Relaxed structures from a DFT study of interstitial W in B4C (Cm)

They can include metastable forms and reference structures, such as a clean host or a free molecule. Learned potentials proposed many of the starting structures, and made any amorphous part.

A periodic cell (B96C24W, charge +5, net moment 1 μB), relaxed in r2SCAN with forces of up to 0.36 eV/Å left:
121
Lattice="-4.8622 0 8.8409 -8.7521 -5.594 -0.0004 8.7521 -5.594 0.0004" pbc="T T T"
B 0.861 -9.74 0.511
B -3.514 -6.964 0.505
B 0.867 -7.048 0.509
B 5.157 -6.914 0.492
B -3.592 -4.273 0.494
B 0.926 -4.19 0.486
B 5.241 -4.226 0.506
B 0.928 -1.412 0.489
B -2.008 -9.291 1.329
B -2.006 -7.499 1.323
B -6.324 -6.459 1.309
B 2.358 -6.521 1.329
B -6.394 -4.674 1.327
B 2.429 -4.734 1.311
B -2.158 -3.728 1.273
B -2.161 -1.866 1.28
B -0.581 -10.252 1.43
B -4.943 -7.483 1.42
B 3.756 -7.486 1.429
B -0.583 -6.534 1.424
B -0.543 -4.782 1.401
B -4.996 -3.702 1.428
B 3.809 -3.705 1.423
B -0.553 -0.818 1.414
B 0.939 -9.739 2.269
B -7.662 -6.963 2.287
B -3.434 -6.973 2.253
B 0.939 -7.045 2.267
B 5.233 -6.933 2.275
B -3.512 -4.251 2.275
B 1.082 -4.237 2.285
B 5.319 -4.215 2.254
W -0.54 -2.797 2.331
B -2.551 -8.39 2.775
B 1.844 -5.645 2.804
B -6.909 -5.548 2.806
B -2.677 -2.792 2.841
B -4.332 -8.391 2.891
B -8.735 -5.559 2.932
B 0.02 -5.63 2.93
B -4.426 -2.801 2.922
C 1.062 -8.393 3.099
C -3.313 -5.604 3.079
C 5.438 -5.585 3.084
C 1.236 -2.797 3.167
B -0.28 -8.39 3.593
B -4.647 -5.601 3.576
B 4.102 -5.585 3.578
C -1.624 -8.389 4.072
C -5.982 -5.577 4.091
C 2.768 -5.61 4.091
C -1.566 -2.795 4.144
B -6.639 -8.392 4.416
C -4.992 -8.386 4.407
B 1.927 -8.392 4.421
C -9.48 -5.572 4.384
B -2.464 -5.608 4.404
C -0.728 -5.611 4.382
B 6.287 -5.58 4.406
C -5.1 -2.797 4.413
B 0.167 -2.796 4.561
B -1.58 -9.742 4.931
B -1.576 -7.037 4.93
B -5.9 -6.917 4.945
B 2.849 -4.272 4.945
B -1.622 -4.181 4.946
B -1.619 -1.41 4.945
B 2.804 -6.963 4.953
B -5.945 -4.225 4.953
B -8.865 -6.501 5.698
B -0.055 -6.501 5.745
B -8.808 -4.688 5.743
B -0.115 -4.689 5.693
B -3.015 -10.279 5.85
B -4.426 -9.301 5.768
B -7.384 -7.497 5.797
B -4.423 -7.484 5.771
B 1.357 -7.479 5.843
B -7.396 -3.706 5.847
B -4.447 -3.699 5.779
B 1.369 -3.685 5.797
B -4.446 -1.898 5.776
B -3.012 -6.502 5.851
B -3.041 -4.692 5.856
B -3.041 -0.9 5.857
B -1.49 -9.766 6.677
B -5.87 -6.954 6.699
B -1.484 -7.015 6.675
B 2.867 -6.97 6.698
B -5.885 -4.216 6.697
B -1.525 -4.171 6.693
B 2.881 -4.235 6.697
B -1.525 -1.422 6.692
B -5.027 -8.393 7.215
B -9.372 -5.608 7.193
B -0.617 -5.576 7.19
B -5.013 -2.796 7.223
B -6.819 -8.391 7.317
B -11.165 -5.587 7.309
B -2.411 -5.601 7.307
B -6.815 -2.796 7.311
C -1.389 -8.389 7.494
C -5.752 -5.59 7.517
C 3.004 -5.597 7.519
C -1.372 -2.797 7.497
B -2.741 -8.393 7.953
B -7.102 -5.597 7.976
B 1.653 -5.592 7.977
B -2.717 -2.797 7.975
C -4.073 -8.395 8.489
C -8.442 -5.612 8.479
C 0.312 -5.577 8.481
C -4.055 -2.799 8.518
B -4.853 -11.172 8.81
C -7.527 -8.392 8.795
B -0.549 -8.392 8.815
C -11.871 -5.576 8.796
B -4.851 -5.618 8.807
C -3.117 -5.614 8.794
C -7.605 -2.793 8.763
B -0.506 -2.799 8.824

A periodic cell (B96C24W, charge -3, net moment 1 μB), relaxed in r2SCAN with forces of up to 0.50 eV/Å left:
121
Lattice="-4.8622 0 8.8409 -8.7521 -5.594 -0.0004 8.7521 -5.594 0.0004" pbc="T T T"
B -4.37 -8.392 0.014
B 0.001 -5.608 0
B 4.099 -8.469 0.108
B 0.845 -9.771 0.548
B -3.499 -6.976 0.528
B 0.878 -7.023 0.529
B 5.151 -6.951 0.457
B 0.865 -4.16 0.526
B 5.242 -4.227 0.516
B 0.876 -1.428 0.547
B -3.655 -4.349 0.629
B -1.993 -9.305 1.349
B -1.979 -7.505 1.348
B 2.379 -4.688 1.348
B -0.585 -10.296 1.443
B -6.371 -6.504 1.379
B -0.566 -6.51 1.435
B 2.369 -6.476 1.358
B -6.418 -4.726 1.401
B -0.594 -4.713 1.436
B -2.063 -3.817 1.372
B 3.812 -3.699 1.446
B -1.921 -1.945 1.374
B -4.935 -7.493 1.456
B 3.768 -7.492 1.455
B -5.041 -3.772 1.53
B -0.556 -0.909 1.51
B 0.933 -7.013 2.248
B 5.309 -7.003 2.239
B 0.923 -9.753 2.293
B -3.413 -7.001 2.289
B -3.473 -4.284 2.3
B 0.929 -4.171 2.272
B 5.333 -4.228 2.271
B 0.953 -1.421 2.298
B -2.572 -2.842 2.748
B -2.478 -8.409 2.808
B -6.949 -5.598 2.824
B 1.803 -5.586 2.784
B -4.324 -8.41 2.92
B -8.737 -5.592 2.916
B 0.024 -5.612 2.9
B -4.372 -2.828 2.9
C 1.106 -8.339 3.002
C -3.307 -5.655 3.14
C 5.425 -5.622 3.075
C 1.069 -2.799 3.116
B 4.085 -5.606 3.537
B -0.295 -2.824 3.527
B -4.649 -5.575 3.597
B 0.019 -8.648 3.983
C -1.516 -8.449 4.098
C -5.991 -5.588 4.102
C 2.757 -5.573 4.066
C -1.628 -2.836 4.053
B 2.021 -8.352 4.264
B -6.807 -8.39 4.436
C -5.069 -8.397 4.404
C -9.514 -5.665 4.362
B -2.412 -5.636 4.425
C -0.691 -5.605 4.393
C -5.018 -2.804 4.37
B -2.475 -0.043 4.391
B -1.7 -9.774 4.926
B -1.519 -7.078 4.944
B 2.829 -6.95 4.905
B -1.568 -4.181 4.933
B -1.561 -1.475 4.907
B -5.924 -6.953 4.964
B -6.007 -4.216 4.969
B 2.808 -4.231 4.96
B -7.709 -3.619 5.337
B -8.909 -4.757 5.625
B -8.821 -6.541 5.749
B -4.443 -3.731 5.736
B -4.351 -1.905 5.673
B -3.071 -10.351 5.831
B -4.454 -9.316 5.781
B -4.416 -7.51 5.771
B 1.406 -7.492 5.836
B -2.988 -6.523 5.849
B -0.017 -6.466 5.777
B -3.012 -4.721 5.833
B -0.049 -4.687 5.761
B -2.991 -0.952 5.801
B -7.367 -7.48 5.864
B 1.373 -3.696 5.869
B -1.566 -9.828 6.642
B 3.114 -6.862 6.6
B -5.839 -6.953 6.719
B -1.487 -7.001 6.684
B -1.493 -4.186 6.682
B 2.869 -4.218 6.729
B -1.505 -1.462 6.666
B -5.814 -4.185 6.805
B -4.767 -2.754 7.133
B -4.971 -8.396 7.22
B -9.395 -5.66 7.203
B -0.591 -5.579 7.226
B -6.778 -8.383 7.338
B -11.19 -5.636 7.313
B -2.406 -5.601 7.318
C -1.436 -8.422 7.422
B -6.375 -2.511 7.427
C -5.682 -5.607 7.532
C 2.991 -5.569 7.509
W -8.096 -3.519 7.469
C -1.331 -2.816 7.505
B -7.075 -5.259 7.942
B -2.647 -2.796 8.027
B -2.658 -8.435 8.127
B 1.676 -6.044 8.137
C -4.037 -8.402 8.532
C -8.455 -5.669 8.498
C 0.293 -5.538 8.53
C -3.969 -2.783 8.537
C -7.062 -1.943 8.66
C -7.496 -8.393 8.829
C -11.895 -5.616 8.833
C -3.125 -5.588 8.819
B 3.861 -5.604 8.839

A periodic cell (B96C24W, charge -3, net moment 3 μB), relaxed in r2SCAN with forces of up to 0.52 eV/Å left:
121
Lattice="-4.8622 0 8.8409 -8.7521 -5.594 -0.0004 8.7521 -5.594 0.0004" pbc="T T T"
B 8.738 -5.601 0.002
B 4.382 -2.821 0.015
B 4.064 -8.471 0.12
B -3.505 -7.005 0.526
B 0.873 -7.019 0.526
B 5.106 -6.97 0.471
B 5.251 -4.251 0.513
B 0.864 -4.159 0.528
B 0.88 -1.432 0.548
B 0.846 -9.771 0.555
B -3.654 -4.352 0.609
B -1.989 -9.315 1.35
B -1.98 -7.514 1.346
B 2.376 -4.689 1.35
B -0.582 -10.301 1.444
B -6.37 -6.516 1.382
B -0.569 -6.509 1.432
B 2.363 -6.47 1.361
B -6.419 -4.74 1.402
B -0.591 -4.71 1.444
B -2.055 -3.812 1.393
B 3.816 -3.718 1.446
B -1.928 -1.948 1.363
B -4.935 -7.513 1.457
B 3.752 -7.495 1.465
B -5.051 -3.782 1.512
B -0.558 -0.913 1.502
B 0.929 -7.011 2.244
B 5.309 -7.004 2.238
B 0.925 -9.757 2.292
B -3.411 -7.011 2.284
B -3.476 -4.278 2.293
B 0.93 -4.17 2.276
B 5.336 -4.238 2.272
B 0.948 -1.427 2.299
B -2.475 -8.416 2.806
B -6.949 -5.607 2.825
B 1.802 -5.582 2.787
B -2.586 -2.851 2.76
B -4.319 -8.415 2.924
B -8.739 -5.597 2.915
B 0.02 -5.612 2.898
B -4.37 -2.835 2.903
C 1.109 -8.339 2.99
C -3.306 -5.654 3.122
C 5.428 -5.632 3.077
C 1.069 -2.801 3.123
B 4.087 -5.603 3.541
B -0.293 -2.823 3.54
B -4.647 -5.582 3.584
B 0.027 -8.636 3.981
C -1.513 -8.447 4.096
C -5.984 -5.594 4.097
C 2.76 -5.567 4.066
C -1.631 -2.83 4.054
B 2.019 -8.346 4.255
B -6.802 -8.389 4.441
C -5.065 -8.394 4.411
C -9.519 -5.668 4.359
B -2.42 -5.632 4.417
C -0.697 -5.602 4.387
C -5.02 -2.806 4.37
B -2.474 -0.044 4.394
B -1.694 -9.774 4.922
B -1.529 -7.075 4.936
B 2.831 -6.951 4.897
B -6.001 -4.213 4.949
B -1.569 -4.179 4.93
B -1.56 -1.471 4.91
B -5.925 -6.948 4.971
B 2.814 -4.227 4.964
B -7.694 -3.647 5.313
B -8.899 -4.766 5.61
B -4.452 -3.732 5.743
B -4.343 -1.907 5.668
B -3.063 -10.341 5.834
B -4.448 -9.305 5.784
B -4.419 -7.498 5.782
B 1.385 -7.502 5.821
B -8.817 -6.54 5.753
B -2.993 -6.515 5.846
B -0.029 -6.467 5.758
B -3.014 -4.716 5.834
B -0.048 -4.686 5.759
B -2.985 -0.949 5.808
B -7.366 -7.48 5.868
B 1.378 -3.696 5.872
B -1.562 -9.821 6.643
B 3.141 -6.838 6.593
B -1.495 -6.997 6.672
B -5.852 -6.941 6.734
B -1.491 -4.186 6.68
B 2.879 -4.208 6.733
B -1.499 -1.458 6.671
B -5.834 -4.169 6.79
B -4.774 -2.742 7.138
B -4.962 -8.386 7.228
B -9.38 -5.65 7.21
B -0.588 -5.586 7.215
B -6.775 -8.383 7.343
B -11.182 -5.633 7.317
B -2.404 -5.598 7.315
C -1.439 -8.405 7.411
W -8.089 -3.459 7.431
B -6.382 -2.46 7.382
C -5.72 -5.584 7.546
C 3.018 -5.557 7.509
C -1.331 -2.818 7.505
B -7.102 -5.211 8.02
B -2.65 -2.797 8.021
B 1.716 -6.053 8.127
B -2.625 -8.443 8.194
C -4.026 -8.403 8.54
C -8.461 -5.692 8.526
C 0.311 -5.57 8.516
C -3.972 -2.784 8.536
C -7.087 -1.968 8.661
C -7.496 -8.409 8.829
C -11.89 -5.619 8.837
B -4.865 -5.597 8.837
C -3.127 -5.585 8.816

A periodic cell (B96C24W, charge -4, net moment 2 μB), relaxed in r2SCAN with forces of up to 0.51 eV/Å left:
121
Lattice="-4.8622 0 8.8409 -8.7521 -5.594 -0.0004 8.7521 -5.594 0.0004" pbc="T T T"
B -0.004 -5.608 0.002
B 8.728 -5.603 0.003
B 4.38 -2.808 0.014
B 4.036 -8.456 0.1
B 5.123 -6.969 0.441
B -3.5 -6.99 0.523
B 0.878 -7.029 0.529
B 0.86 -4.164 0.529
B 5.236 -4.24 0.513
B 0.884 -1.429 0.548
B 0.841 -9.769 0.553
B -3.655 -4.35 0.623
B -1.995 -9.317 1.349
B -1.979 -7.514 1.345
B 2.373 -4.689 1.35
B -0.585 -10.307 1.446
B -6.365 -6.507 1.382
B -0.565 -6.516 1.435
B 2.366 -6.471 1.367
B -6.421 -4.733 1.401
B -0.601 -4.721 1.446
B -2.068 -3.83 1.395
B 3.809 -3.705 1.447
B -1.903 -1.969 1.372
B -4.933 -7.5 1.455
B 3.765 -7.481 1.468
B -5.056 -3.775 1.51
B -0.547 -0.926 1.518
B 0.932 -7.014 2.248
B 5.311 -7.007 2.225
B 0.923 -9.755 2.293
B -3.411 -7.009 2.284
B -3.475 -4.282 2.305
B 0.926 -4.172 2.274
B 5.329 -4.235 2.271
B 0.963 -1.423 2.299
B -2.581 -2.847 2.749
B -2.479 -8.415 2.804
B -6.944 -5.601 2.825
B 1.8 -5.583 2.789
B -4.324 -8.413 2.919
B -8.731 -5.595 2.916
B 0.021 -5.613 2.898
B -4.383 -2.839 2.897
C 1.103 -8.34 2.997
C -3.305 -5.665 3.132
C 5.425 -5.628 3.074
C 1.07 -2.8 3.118
B 4.085 -5.623 3.539
B -0.308 -2.807 3.491
B -4.644 -5.557 3.585
B 0.022 -8.622 3.999
C -1.522 -8.445 4.094
C -5.983 -5.589 4.101
C 2.758 -5.573 4.069
C -1.63 -2.831 4.052
B 2.02 -8.347 4.26
B -6.807 -8.391 4.439
C -5.066 -8.395 4.406
C -9.512 -5.667 4.358
B -2.417 -5.632 4.418
C -0.694 -5.599 4.387
C -5.022 -2.815 4.372
B -2.473 -0.042 4.39
B -1.692 -9.775 4.921
B -1.527 -7.071 4.933
B 2.815 -6.957 4.909
B -1.568 -4.176 4.925
B -1.558 -1.471 4.905
B -5.922 -6.95 4.967
B -6.022 -4.212 4.962
B 2.815 -4.229 4.962
B -7.716 -3.628 5.318
B -8.899 -4.761 5.616
B -4.448 -3.73 5.737
B -4.349 -1.902 5.674
B -3.064 -10.346 5.83
B -4.446 -9.31 5.782
B -4.414 -7.504 5.776
B 1.381 -7.509 5.839
B -8.816 -6.537 5.751
B -2.992 -6.516 5.843
B -0.029 -6.466 5.764
B -3.015 -4.716 5.827
B -0.05 -4.685 5.756
B -2.988 -0.949 5.8
B -7.364 -7.481 5.867
B 1.378 -3.696 5.871
B -1.558 -9.818 6.637
B 3.131 -6.857 6.607
B -1.496 -6.998 6.664
B -5.839 -6.948 6.729
B -1.495 -4.184 6.674
B 2.881 -4.213 6.733
B -1.501 -1.456 6.666
B -5.833 -4.175 6.804
B -4.759 -2.754 7.132
B -4.947 -8.392 7.229
B -9.386 -5.652 7.205
B -0.599 -5.579 7.214
B -6.769 -8.384 7.34
B -11.185 -5.63 7.311
B -2.409 -5.6 7.311
C -1.443 -8.404 7.379
B -6.358 -2.491 7.434
C -5.7 -5.598 7.543
C 2.999 -5.561 7.514
W -8.085 -3.479 7.468
C -1.331 -2.814 7.501
B -7.094 -5.219 7.96
B -2.65 -2.799 8.015
B 1.68 -6.042 8.142
B -2.571 -8.462 8.257
C -4.007 -8.408 8.538
C -8.46 -5.68 8.513
C 0.281 -5.547 8.518
C -3.964 -2.788 8.542
C -7.053 -1.922 8.667
C -7.495 -8.404 8.828
C -11.895 -5.619 8.834
C -3.127 -5.588 8.819

A periodic cell (B96C24W, charge -2), relaxed in r2SCAN with forces of up to 0.51 eV/Å left:
121
Lattice="-4.8622 0 8.8409 -8.7521 -5.594 -0.0004 8.7521 -5.594 0.0004" pbc="T T T"
B -8.727 -5.579 0.001
B 0.024 -5.606 0.013
B 5.309 -6.937 0.428
B 0.888 -9.741 0.531
B -3.54 -6.972 0.519
B 0.899 -7.033 0.53
B -3.5 -4.235 0.467
B 5.218 -4.22 0.524
B 0.871 -4.146 0.552
B 0.9 -1.413 0.562
B -2.026 -7.499 1.349
B 3.837 -7.429 1.283
B 2.401 -6.474 1.342
B -4.939 -3.677 1.349
B -1.963 -3.696 1.274
B -1.944 -1.888 1.255
B -0.58 -10.258 1.424
B -2.034 -9.298 1.357
B -4.977 -7.484 1.443
B -6.368 -6.479 1.369
B -0.564 -6.52 1.435
B -6.36 -4.685 1.355
B -0.559 -4.708 1.424
B 2.383 -4.69 1.363
B 3.781 -3.707 1.444
B -0.555 -0.882 1.414
B 5.41 -6.9 2.128
B -3.369 -4.271 2.143
B 0.943 -9.755 2.281
B -3.483 -6.968 2.283
B 0.965 -7.018 2.277
B 0.941 -4.177 2.282
B 5.266 -4.249 2.306
B 0.929 -1.407 2.283
B -2.52 -2.756 2.679
B -4.396 -2.593 2.672
B -2.583 -8.401 2.788
B -6.964 -5.604 2.811
B 1.833 -5.58 2.811
B -4.377 -8.396 2.913
B -8.75 -5.581 2.886
B 0.039 -5.612 2.893
C 1.102 -8.382 3.115
C -3.363 -5.587 3.073
C 5.351 -5.64 3.091
C 1.064 -2.795 3.11
B -0.243 -8.381 3.588
B -0.275 -2.79 3.591
B 4.004 -6.123 3.678
B -4.763 -5.33 3.791
C -1.6 -8.398 4.063
C -6.132 -5.724 4.118
C 2.711 -5.501 4.126
C -1.612 -2.761 4.074
C -5.013 -2.11 4.109
B -2.373 -5.658 4.341
W -3.687 -3.751 4.338
C -5.079 -8.388 4.41
C -9.46 -5.592 4.372
C -0.671 -5.614 4.372
B 6.274 -5.603 4.389
B -6.658 -2.772 4.368
B 1.928 -2.808 4.444
B -1.548 -9.768 4.916
B -1.564 -7.05 4.94
B -5.883 -4.378 4.93
B 2.833 -4.196 4.934
B -1.549 -1.4 4.94
B -5.972 -6.998 4.957
B 2.676 -6.814 4.973
B -1.535 -4.17 4.968
B -8.76 -4.716 5.724
B -4.344 -1.931 5.75
B -2.991 -10.267 5.841
B -4.416 -9.278 5.763
B -4.43 -7.483 5.771
B -8.8 -6.518 5.77
B -0.019 -6.53 5.753
B 0.008 -4.736 5.752
B -7.26 -3.747 5.793
B -7.386 -7.513 5.882
B 1.385 -7.51 5.86
B -2.975 -6.518 5.877
B 1.397 -3.721 5.867
B -2.991 -0.872 5.877
B -2.914 -4.704 6.143
B -4.195 -3.657 6.337
B -5.871 -6.98 6.71
B -1.45 -7.048 6.677
B 2.921 -6.963 6.695
B -10.208 -4.189 6.656
B -1.337 -4.196 6.709
B 2.912 -4.215 6.694
B -1.498 -1.453 6.695
B -5.84 -4.218 6.762
B -4.982 -8.388 7.221
B -9.352 -5.612 7.189
B -0.538 -5.626 7.194
B -6.794 -8.404 7.344
B -11.141 -5.593 7.322
B -6.802 -2.789 7.3
B -2.316 -5.656 7.379
B -5.059 -2.763 7.406
C -1.325 -8.419 7.464
C 3.071 -5.587 7.512
C -1.489 -2.839 7.506
C -5.729 -5.622 7.561
B -3.021 -3.059 7.665
B -2.669 -8.402 7.951
B -7.071 -5.599 8.011
B 1.724 -5.574 7.953
C -4 -8.385 8.495
C -8.423 -5.608 8.482
C 0.394 -5.565 8.469
C -4.09 -2.748 8.645
C -7.501 -2.779 8.745
C -7.554 -8.394 8.816
B -0.464 -8.392 8.765
C -11.863 -5.589 8.826
C -3.096 -5.591 8.838
B -0.608 -2.798 8.837

A periodic cell (B96C24W, charge +3, net moment 1 μB), relaxed in r2SCAN with forces of up to 0.48 eV/Å left:
121
Lattice="-4.8622 0 8.8409 -8.7521 -5.594 -0.0004 8.7521 -5.594 0.0004" pbc="T T T"
B 0.893 -9.72 0.509
B -3.516 -6.959 0.508
B 0.847 -7.026 0.517
B 5.002 -6.879 0.516
B -3.548 -4.246 0.491
B 0.909 -4.173 0.499
B 5.235 -4.24 0.509
B 0.864 -1.419 0.532
B -2.169 -1.702 0.989
B -0.823 -0.715 1.097
B -2 -9.264 1.306
B -2.012 -7.48 1.324
B -6.31 -6.454 1.317
B -6.373 -4.681 1.341
B 2.398 -4.71 1.331
B -2.109 -3.705 1.29
B -0.562 -10.219 1.374
B -4.938 -7.485 1.424
B 3.72 -7.522 1.448
B -0.596 -6.505 1.437
B 2.34 -6.514 1.351
B -0.562 -4.712 1.439
B -4.98 -3.716 1.443
B 3.806 -3.706 1.435
B 0.922 -9.785 2.264
B -3.434 -6.971 2.259
B 0.912 -7.045 2.276
B 5.291 -6.961 2.256
B -3.479 -4.244 2.277
B 0.994 -4.211 2.292
B 5.326 -4.214 2.256
W -0.559 -2.528 2.261
B -7.514 -7.049 2.352
B -2.548 -8.389 2.773
B -6.897 -5.564 2.79
B 1.813 -5.631 2.81
B -4.331 -8.392 2.9
B -8.767 -5.674 2.877
B 0.007 -5.638 2.923
B -4.374 -2.785 2.925
B -2.618 -2.846 2.881
C 1.056 -8.418 3.093
C -3.305 -5.604 3.085
C 5.44 -5.596 3.074
C 1.217 -2.845 3.178
B -0.282 -8.41 3.589
B -4.647 -5.593 3.564
B 4.099 -5.587 3.559
C -1.624 -8.395 4.074
C -5.977 -5.58 4.09
C 2.764 -5.6 4.083
C -1.515 -2.805 4.157
B -6.662 -8.406 4.432
C -5.002 -8.385 4.416
B 1.937 -8.395 4.409
C -9.489 -5.598 4.371
B -2.459 -5.614 4.415
C -0.726 -5.623 4.385
B 6.283 -5.598 4.409
C -5.083 -2.791 4.408
B 0.137 -2.884 4.463
B -1.584 -9.755 4.928
B -1.573 -7.042 4.939
B 2.806 -6.959 4.95
B -5.907 -6.926 4.948
B -5.933 -4.226 4.944
B 2.836 -4.274 4.964
B -1.598 -4.197 4.95
B -1.609 -1.423 4.961
B -8.851 -6.489 5.709
B -8.809 -4.69 5.734
B -0.091 -4.713 5.706
B -4.439 -9.309 5.78
B -7.399 -7.497 5.796
B -4.427 -7.488 5.777
B 1.363 -7.483 5.831
B -0.045 -6.509 5.752
B -7.39 -3.708 5.827
B -4.439 -3.7 5.779
B 1.366 -3.694 5.821
B -4.448 -1.897 5.78
B -3.019 -10.288 5.852
B -3.008 -6.504 5.862
B -3.027 -4.696 5.862
B -3.035 -0.909 5.862
B -1.492 -9.77 6.674
B -5.875 -6.959 6.699
B -1.474 -7.013 6.683
B 2.861 -6.956 6.704
B 2.851 -4.25 6.717
B -5.883 -4.216 6.69
B -1.503 -4.181 6.696
B -1.509 -1.422 6.695
B -5.033 -8.396 7.217
B -9.363 -5.6 7.19
B -0.562 -5.578 7.2
B -5.017 -2.795 7.218
B -6.827 -8.401 7.318
B -11.151 -5.597 7.312
B -2.392 -5.6 7.319
B -6.831 -2.799 7.287
C -1.401 -8.397 7.49
C -5.751 -5.589 7.518
C 2.978 -5.585 7.512
C -1.368 -2.8 7.502
B -2.747 -8.374 7.953
B -7.097 -5.594 7.984
B -2.714 -2.782 7.979
B 1.812 -5.823 8.444
C -4.071 -8.366 8.494
C -8.437 -5.6 8.484
C 0.317 -5.588 8.502
C -4.053 -2.793 8.509
B -4.774 -11.122 8.719
C -7.627 -2.825 8.736
C -7.533 -8.386 8.796
B -0.573 -8.391 8.825
C -11.853 -5.585 8.8
B -4.865 -5.586 8.824
C -3.122 -5.606 8.809
B -0.504 -2.802 8.831

A periodic cell (B96C24W, charge +2), relaxed in r2SCAN with forces of up to 0.36 eV/Å left:
121
Lattice="-4.8622 0 8.8409 -8.7521 -5.594 -0.0004 8.7521 -5.594 0.0004" pbc="T T T"
B -4.363 -8.398 0.008
B 8.643 -5.622 0.003
B -4.358 -2.809 0.003
B 0.825 -9.791 0.532
B 0.915 -7.062 0.462
B -3.491 -6.964 0.534
B -3.505 -4.253 0.528
B 5.243 -4.26 0.546
B 0.866 -4.183 0.497
B 0.855 -1.448 0.523
B 5.259 -6.98 0.567
B -1.985 -7.524 1.345
B -0.548 -6.565 1.33
B -6.367 -6.505 1.342
B 2.424 -6.518 1.289
B -6.395 -4.72 1.35
B 2.405 -4.721 1.32
B -2.008 -9.319 1.369
B -4.94 -7.487 1.435
B 3.815 -7.51 1.431
B -0.57 -4.745 1.387
B -4.963 -3.727 1.429
B -2.004 -3.746 1.358
B 3.806 -3.705 1.435
B -2.014 -1.958 1.362
B -0.606 -10.309 1.472
B -0.589 -0.955 1.5
B 1.018 -7.083 2.19
B 0.972 -4.211 2.225
B 0.936 -9.782 2.279
B -3.42 -6.975 2.284
B 5.303 -6.983 2.294
B -3.455 -4.24 2.276
B 5.307 -4.231 2.286
B 0.966 -1.444 2.291
B 1.864 -5.645 2.742
B -2.561 -8.411 2.803
B 0.038 -5.786 2.757
B -6.933 -5.601 2.812
B -2.613 -2.803 2.787
B -4.355 -8.393 2.901
B -4.392 -2.816 2.91
B -8.735 -5.577 2.968
C 1.058 -8.404 3.083
C -3.291 -5.598 3.104
C 5.448 -5.606 3.114
C 1.018 -2.866 3.092
B -0.461 -2.286 3.061
B -0.291 -8.417 3.567
B -4.632 -5.593 3.588
B 4.104 -5.606 3.583
C -1.619 -2.596 4.025
C -1.625 -8.467 4.1
C -0.701 -6.034 4.143
C -5.981 -5.589 4.085
C 2.758 -5.595 4.081
B -2.46 -11.164 4.448
B -6.818 -8.375 4.417
C -5.072 -8.393 4.383
B 1.923 -8.393 4.418
C -9.45 -5.564 4.45
B -2.334 -5.516 4.356
W -0.126 -4.198 4.443
C -5.098 -2.796 4.4
B -1.562 -7.104 4.895
B 2.81 -6.96 4.948
B -5.935 -6.94 4.945
B 2.881 -4.227 4.949
B -1.572 -9.77 4.975
B -5.961 -4.23 4.951
B -1.991 -3.846 4.986
B -1.566 -1.345 4.976
B -4.373 -9.256 5.75
B -4.398 -7.467 5.748
B 0.025 -6.433 5.696
B -8.807 -6.48 5.809
B -2.968 -6.484 5.837
B -8.807 -4.686 5.8
B -4.483 -3.686 5.782
B -4.442 -1.884 5.775
B -2.997 -10.265 5.872
B 1.373 -7.487 5.852
B -7.358 -7.444 5.887
B -3.075 -4.66 5.866
B -7.399 -3.694 5.864
B -3.019 -0.89 5.88
B 1.523 -3.638 5.981
B 0.322 -4.762 6.323
B -1.371 -4.111 6.643
B -5.732 -9.808 6.696
B -1.491 -9.754 6.721
B -10.252 -6.996 6.725
B -1.477 -6.994 6.679
B -5.822 -6.936 6.692
B 2.871 -6.942 6.702
B -5.893 -4.199 6.699
B -4.928 -8.368 7.203
B -9.375 -5.585 7.247
B -5.005 -2.78 7.22
B -2.419 -5.598 7.288
B -6.793 -2.785 7.335
B -6.706 -8.331 7.368
B -11.184 -5.59 7.352
B -0.646 -5.616 7.366
C -1.321 -8.36 7.513
C -5.731 -5.573 7.498
C 2.917 -5.562 7.52
C -1.353 -2.783 7.532
B 1.425 -5.431 7.693
B -2.663 -8.428 7.985
B -7.072 -5.59 7.988
B -2.698 -2.792 8.012
C -4.002 -8.441 8.494
C -8.405 -5.607 8.515
C -4.047 -2.806 8.51
C 0.3 -5.658 8.625
C -7.487 -8.408 8.83
C -11.937 -5.622 8.828
B -4.847 -5.616 8.79
C -3.12 -5.607 8.773
C -7.495 -2.808 8.829
